According to r2SCAN+rVV10, a short-circuited Rh(001)/Hf0.5Zr0.5O2(001)/Rh(001) capacitor with the film in the ferroelectric Pca2_1 phase (8 cation layers, ordered alloy, fcc Rh strained to match the film, abrupt interfaces, single domain, polarization referenced to cubic fluorite, layers numbered along the polarization direction) (remark: not checked against measurements; the electrode is strained by up to 6.2%; an electrode reconstructed) has an average cation Bader charge in cation layer 7 of 2.67 e and an average cation Bader charge in cation layer 8 of 2.43 e. According to ωB97M-V//ωB97X-D3(BJ), gaseous HfCp(NMe2) (name: (cyclopentadienyl)(dimethylamido)hafnium) (remark: not checked against measurements; spin-contaminated) has a vertical IP of 6.13 eV, an IP_ad (cation rearranges during geometry optimization) of 5.54 eV, an electron affinity at the fixed neutral geometry of 0.21 eV, an adiabatic electron affinity of 0.27 eV and an anion vertical detachment energy of 0.29 eV. At the HSE06-D3(BJ)//r2SCAN+rVV10 level, the etch step (*Si)2(*SiBr)SiBr + Br(g) → (*Si)2SiBr2 + *SiBr• (Br• breaking the Si-Si dimer bond) on Si(100)-(2×1), with one Br on each dimer atom (1.18 nm² cell) (remark: not checked against measurements; without the halogen atom's spin-orbit coupling) shows a ΔE_ads before reaction (negative if bound) of -0.30 eV. At the r2SCAN on r2SCAN+rVV10 geometries level, intact adsorbed SiMe3Cl on bare Mo(110) (coverage 0.89 per nm²) (remark: at best metastable, as a reacted form is lower) shows an adsorbate-modified work function of 3.50 eV. According to PBEsol on r2SCAN+rVV10 geometries, Ba-site-substituted BaZrO3 in the perovskite structure (2 Ca per 8 f.u.) (single quasirandom supercell optimized at zero stress, Pmm2, pseudocubic axes ordered a ≤ b ≤ c) (remark: not checked against measurements) has a mean Born effective charge Z*aa of Ca of 2.61 e, a mean calcium dynamical effective charge along the b axis of 2.59 e, an avg. Ca Born effective charge (BEC, cc component) of 2.51 e, a mean Born effective charge Z*aa of Ba of 2.67 e, a mean barium dynamical effective charge along the b axis of 2.70 e and an avg. Ba Born effective charge (BEC, cc component) of 2.78 e. At the HISS level, interstitial O in amorphous InGaZnO4 (cooled at 270 K/ps) (at a site where it rests at charge 0 as a peroxide ion, with O bonded to Zn at 1.91 Å, Ga at 2.05 Å, and O bonded to Ga at 1.98 Å, Zn at 1.99 Å, Fermi level at the conduction band minimum, against ½O2) (remark: a learned potential made the glass; not checked against measurements, and a related check on crystals missed; one site in one model) shows a defect formation energy, q = 0 of 0.90 eV and a defect formation energy, q = -2 of -2.40 eV. According to ωB97X-D3(BJ), the product complex for the gas-phase ligand-exchange reaction AlH(CH3)2 + Zn(C2H5)2 → AlH(C2H5)(CH3) + Zn(C2H5)(CH3) (S = 0) has a length of the Al–C bond that is cleaved in the reaction of 2.09 Å, a MBO(Al–C) for the bond broken during the reaction of 0.71, a length of the Zn–C bond that is cleaved in the reaction of 3.56 Å, a MBO(Zn–C) for the bond broken during the reaction of 0.00, a distance between the Al and C atoms that become bonded in the reaction of 1.96 Å and a bond order (Mayer) of the Al–C bond formed on going from reactants to products of 1.02. At the transition-state theory on HSE06-D3(BJ)//r2SCAN+rVV10 with a CCSD(T) cluster correction level, the etch step (*O)2SiF2 + CF2(g) → (*O)SiF2-CF2-*O (CF2 inserting into the Si-O back bond) on a-SiO2 with 4.1 F atoms/nm² (starting coordination of one Si at the site: 2 F at 1.56, 1.58 Å + 2 O at 1.60, 1.61 Å, scissile bond 1.61 Å, A_cell = 1.45 nm²) (remark: r2SCAN+rVV10 missed its lab check on barriers; one patch of a glass that a learned potential made; one site of one small amorphous model; the surface is metastable, as it has a lower form) shows a common logarithm of the rate in s⁻¹ per empty site for crossing the barrier from the gas at 1 Torr and 25 °C of -11.8, a common logarithm of the rate in s⁻¹ per empty site for crossing the barrier from the gas at 1 Torr and 250 °C of -6.4, a common logarithm of the rate in s⁻¹ per empty site for crossing the barrier from the gas at 1 Torr and 600 °C of -3.3, a log10 of the rate constant in s⁻¹ for passage from the adsorbed state through the TS at 25 °C of -3.7 and a log10 of the rate constant in s⁻¹ for passage from the adsorbed state through the TS at 250 °C of 2.6. At the optB88-vdW//r2SCAN+rVV10 level, the reaction O-[C4H12NSi]* + MoCl5 → O-MoCl4* + [C4H12NSi]Cl at a full inhibitor layer of bis(dimethylamino)dimethylsilane (bound by SiMe2(NMe2)2 + H* → SiC4H12N* + C2H7N; 1.8 per nm²), less one molecule per cell, on amorphous Al2O3 with 7.2 OH per 100 Å² of surface (A = 1.11 nm² per cell) (remark: not checked against measurements; one patch of a glass that a learned potential made; other bonds change too; the slab has a lower form) shows a ΔE, separated reactants → adsorbed products of -1.21 eV and a ΔEr for non-interacting reactants going to non-interacting products of -0.59 eV. According to rev-vdW-DF2, HfCl4/W(110), clean surface (adsorbed as the whole molecule, 0.88 per square nanometre) (remark: the same calculation in r2SCAN+rVV10 missed its lab check) has an adsorbate binding energy Eb (more negative = stronger binding) of -2.78 eV. According to LC-ωPBE-D3(BJ)/SMD//B3LYP-D4, the aqueous cleavage of the Y-O bond of Y(OH)2(H2O)-OSi(OH)3 (a cluster model of a silicate of Y) by acid hydrolysis with H3O⁺ (microsolvated by 3 additional H2O, c(etchant) = 1 mol/L, bond hydrolysis) (remark: this method missed its lab check; includes the metal's uptake of water; the metal may hold too few waters; forms with a further bridge, which can be much lower, were left out) has a Gibbs energy change ΔG for forming the prereaction complex from the separated reactants at 25 °C of -82.4 kJ mol⁻¹, a transition-state Gibbs energy with respect to the separated reactants (Y–O scission, 25 °C) of -48.1 kJ mol⁻¹ and a Gibbs free energy of the product complex relative to the separated reactants at 25 °C of -62.0 kJ mol⁻¹. At the PW6B95-D3(BJ)//ωB97X-D3(BJ) level, the reactant complex for the gas-phase reaction of SiCl(CH3)3 with Si(OOH)(OSiH3)3 to give Si(CH3)3(OOSi(OSiH3)3) and HCl (singlet; second reactant: a molecular model of a hydroperoxide; surface modeled: silica) (remark: not checked against measurements) shows a relative enthalpy at 298 K (vs. separated reactants) of -31.1 kJ mol⁻¹. At the DFT-r2SCAN level, a freestanding (110) thin film (t = 1.41 nm) of niobium [#229] (6 atomic layers thick, [1-1-1] transport direction, T = 300 K) (remark: not checked against measurements) shows a width-normalised Sharvin conductance GSh/W of 24.4 G₀/nm, a Sharvin conductance per unit cross section GSh/A of 1.34 ×10¹⁵ S/m², a ratio of ballistic conductance per cross-sectional area to that of the bulk of 0.726 and a conductivity relative to bulk at the same constant relaxation time of 0.591. At the DFT-r2SCAN level, a Zn atom (bonded to 4 O and 1 H; to 4 O without the defect; 1.88 Å from the defect) at an O vacancy holding one H (charge +1; as H on metal; the missing O was bonded to 2 In and 1 Zn; nearest metals In at 1.8 Å, Zn at 1.9 Å, In at 2.1 Å, In at 3.3 Å and Zn at 3.4 Å) in amorphous InGaZnO_x (In/Ga/Zn molar ratio 3/1/1) (remark: not checked against measurements; a learned potential made the glass; includes a lasting rearrangement of the glass; without the cell's charged background, about 0.2 eV higher per unit of positive charge; with the core hole its sign may differ) shows an initial-state Zn 1s core-level shift (CLS) from the mean Zn binding energy in the defect-free film of 0.41 eV and a ΔEB(Zn 1s, initial state) with respect to the same site in the defect-free cell of 0.24 eV. According to DFT-HSE06, a regular O atom near the interface of amorphous Al2O3 on amorphous In3GaZn2O8 (6.8 Å into the amorphous In3GaZn2O8 from interface 1, total charge +1, reaction: O-H → H on another O, sought towards the channel's middle) (remark: one path at one site in one model; the start is hardly a minimum; the products have a lower arrangement; not checked against measurements) has an energy of reaction (final minus initial state) of -0.13 eV. At the harmonic transition-state theory on r2SCAN+rVV10//rev-vdW-DF2 level, CH2C* ⟶ CHC* + H* at the Si-terminated (011) facet of RhSi (MnP structure type, lattice constants b < a < c) (remark: the same calculation in rev-vdW-DF2 missed its lab check on barriers) shows a log10 k_fwd (s⁻¹) at 200 °C of 1.9, a log10 k_fwd (s⁻¹) at 300 °C of 3.8, a log10 k_fwd (s⁻¹) at 400 °C of 5.2 and a common logarithm of the rate constant of the back reaction in s⁻¹ per site, at 300 °C and unit coverages of 4.6. According to PW6B95-D3(BJ)//ωB97X-D3(BJ), the gas-phase reaction Hf(CH3O)(MeCp)2(CH3) + B(OH)(OSiH3)2 → Hf(OB(OSiH3)2)(MeCp)2(CH3) + CH3OH (second reactant: a molecular model of boron's hydroxyl; surface modeled: silica) (remark: not checked against measurements) has an enthalpy change from reactants to products at 298 K of -24.9 kJ mol⁻¹. At the PW6B95-D3(BJ)//ωB97X-D3(BJ) level, the gas-phase formation of MoH(O)Cl3 and SiHCl3 from MoOCl4 and SiH2Cl2 via ligand exchange (remark: not checked against measurements) shows an enthalpy change from reactants to products at 298 K of -38.1 kJ mol⁻¹. At the r2SCAN+rVV10 level, layered hexagonal phase of GaN with a scandium cation fraction of 16.7%, constrained to stay flat (on a wurtzite-phase (0001) template at 0% epitaxial strain, single quasirandom Ga40Sc8N48 supercell) shows a CN_eff(Ga) of 3.1, a mean bond distance of Ga to its bonded neighbours of 1.851 Å, a CN_eff(Sc) of 4.0, a mean bond distance of Sc to its bonded neighbours of 2.037 Å, a CN_eff(N) of 3.1 and a mean bond distance of N to its bonded neighbours of 1.872 Å. At the rev-vdW-DF2 level, an ordered monolayer of the carboxylic acid C7H6O2 (R-COOH → RCOO* + ½ H2, R = phenyl) on bare TiN(100) (4.48 molecules per nm², 2 per cell) (remark: not checked against measurements) shows a SAM formation energy per molecule vs the unfunctionalized surface and gas-phase precursor (negative if exothermic) of -2.59 eV, an area-normalised energy of reaction between the uncoated substrate and the vapour (negative when exothermic) of -11.6 eV/nm² and a bare-substrate work function of 3.18 eV. At the DFT-HSE06 level, cubic Laves phase Cr2Ta (r2SCAN-relaxed structure) shows a ρ₀λ product (constant mean free path approximation) of 10.7 ×10⁻¹⁶ Ω m². According to r2SCAN+rVV10, SiF4 adsorbed on the clean p(2×2) Si0.5Ge0.5(100) surface with buckled dimers (adsorbed as the whole molecule, 0.82 per square nanometre) (remark: this method missed its lab check; one random arrangement of the alloy; at best metastable, as a reacted form is lower in r2SCAN+rVV10) has an adsorbate binding energy Eb (more negative = stronger binding) of -0.32 eV. At the DFT-PBEsol level, wurtzite Al0.75Sc0.25N doped with O (6.25% of anion sites), charge-compensated by cation vacancies (2.08% of cation sites) ((0001) film, in-plane biaxial strain +2%, a single quasi-random Al35Sc12N45O3 configuration) (remark: the same calculation in r2SCAN+rVV10 missed its lab check) shows an ε∞ (E ⊥ c) of 5.10 and an out-of-plane optical dielectric constant (parallel to c) of 5.33. According to PBE0-D3(BJ)//ωB97X-D3(BJ), the gas-phase dissociation MoO(Me-amd)2 → MoO(Me-amd) + Me-amd (Me-amd: N,N'-dimethylacetamidinato) (remark: not checked against measurements) has a 0 K bond dissociation energy of 4.49 eV.